DFT results

Pt2InGa3 [Pn-3m]
functional: r2SCAN
density: 10.60 g/cc
average nearest-neighbour interatomic distance: 2.629 angstrom
a-axis length: 6.072 angstrom
mean In–neighbor distance (4 nearest neighbors): 2.629 angstrom
mean Ga–neighbor distance (4 nearest neighbors): 2.629 angstrom